WC run on Zn2ScAl3O8 (space group R-3m), +1.6% biaxial strain in the (0001) plane, other dimensions held finished: calculated minimum vertical band gap = 3.463 eV
PBE run on WIr3O8 (space group R-3) finished: density of states within about 0.4 eV of the Fermi energy = 0.317 states/eV per atom
r2SCAN run on Ti3Ru5 (space group Im-3m) finished: density of states within about 0.2 eV of the Fermi energy = 0.715 states/eV per atom, spin polarization around the Fermi energy = -16.69 %, largest atomic spin magnetic moment = 1.401 Bohr magnetons
PBEsol run on beryllium (Be) (space group P42/mnm) finished: density of states within about 0.2 eV of the Fermi energy = 0.078 states/eV per atom, energy relative to hcp = 53.75 meV atom⁻¹
PBE+D3(BJ) run on AlB3N3P (space group Pmm2), at 4.5 GPa finished: volume = 10 Å³ per atom
PBEsol run on LuVMo2 (space group P2/m) finished: volume = 17 Å³ per atom
CHGNet 0.3.0+D3(BJ) (machine-learned potential) run on K6Si2O7 (space group P21/c), +3% biaxial strain in the (100) plane finished: energy relative to the unstrained structure = 6.271 meV atom⁻¹, average of the two in-plane principal stresses (tension taken as positive) = 1.933 GPa
PBE+D4 run on β-magnesium chloride (remark: without LO-TO splitting) finished: maximum zone-center phonon frequency (no LO-TO splitting) = 348 cm^-1
r2SCAN run on Ti2GaSeS2 (space group C2) finished: density of states within about 0.2 eV of the Fermi energy = 0.597 states/eV per atom
PBEsol run on ZrPdSi2 (space group Pmc21) finished: formation energy from the elements = -0.6 eV/atom
MACE-MPA-0 (machine-learned potential) run on ZrNbO4 (space group P21) (remark: without LO-TO splitting) finished: maximum zone-center phonon frequency (no LO-TO splitting) = 606 cm^-1
PBEsol run on barium iron niobate (Ba2FeNbO6) (space group P4/mmm) (remark: not the ground state) finished: formation energy from the elements = -2.6 eV/atom